Computed values

VRuSi (I4mm, tetragonal), on the lattice of MoRuSi / r2SCAN+D3(BJ)-ATM / computed bandgap 0.0 eV
Ga5SbAs4 (I-4, tetragonal) / hybrid DFT (HSE06) / computed bandgap 1.1 eV